First-principles data

| crystal | theory | remark | forward barrier from the local minimum just before the transition state [eV] | reverse barrier from the local minimum just after the transition state [eV] |
|---|---|---|---|---|
| reaction Mo(CO)2* → Mo(CO)* + CO* on tetragonal MoSi2(112) | non-spin-polarized r2SCAN+rVV10//rev-vdW-DF2 in VASP | the same calculation in rev-vdW-DF2 missed its lab check; these minima needn't be the lowest | 1.600 | 0.235 |
| the reaction SiN* → N* + Si* on NiSi(111) | non-spin-polarized r2SCAN+rVV10//rev-vdW-DF2 | the same calculation in rev-vdW-DF2 missed its lab check; these minima needn't be the lowest | 0.896 | 1.530 |
| reaction Al(EtCp)(CH3)* → Al(CH3)* + (EtCp)* on NiAl(110) | non-spin-polarized r2SCAN+rVV10//rev-vdW-DF2 in VASP | the same calculation in rev-vdW-DF2 missed its lab check; these minima needn't be the lowest | 0.274 | 0.344 |
| the reaction cyclo[C(CH2CH3)(SiH2)CHCHCHCH]* → (EtCp)* + SiH2* on IrSi(011) | non-spin-polarized r2SCAN+rVV10//rev-vdW-DF2 in VASP | the same calculation in rev-vdW-DF2 missed its lab check; these minima needn't be the lowest | 1.051 | 0.800 |
| CH3C(CH3)N* decomposition to CH3C(CH2)N* + H* on Al3Ta(110) | non-spin-polarized r2SCAN+rVV10//rev-vdW-DF2 | the same calculation in rev-vdW-DF2 missed its lab check; these minima needn't be the lowest | 1.177 | 0.411 |
| SiH3I* decomposition to SiH3* + I* on TiSi(210) | non-spin-polarized r2SCAN+rVV10//rev-vdW-DF2 | the same calculation in rev-vdW-DF2 missed its lab check; these minima needn't be the lowest | 0.012 | 0.090 |
| H loss from cyclo[C(CHCH)CH(O)CHCHCHCH]* to the surface, giving cyclo[C(CHC)CH(O)CHCHCHCH]* + H*, on Ru(10-11) | non-spin-polarized r2SCAN+rVV10//rev-vdW-DF2 in VASP | the same calculation in rev-vdW-DF2 missed its lab check; these minima needn't be the lowest | 0.448 | 0.792 |
| reaction CH3C(C)CH3* → CH3C(C)CH2* + H* on β-Mo2N(001) | non-spin-polarized r2SCAN+rVV10//rev-vdW-DF2 in VASP | the same calculation in rev-vdW-DF2 missed its lab check; these minima needn't be the lowest | 0.731 | 0.784 |